Simulation summary

Task: estimate the HSE06 on r2SCAN geometries result for an In atom (bonded to 6 O; 3.71 Å from the defect) at an O vacancy holding one H (charge +1; as H on metal; the missing O was bonded to 3 In and 1 Ga; nearest metals Ga at 1.9 Å, In at 2.2 Å, In at 2.4 Å, In at 2.6 Å and Ga at 3.6 Å) in amorphous InGaZnO4 (remark: such values missed their lab check, which had only other elements; a learned potential made the glass).
Answer: ¹¹⁵In quadrupolar coupling constant C_Q 175 MHz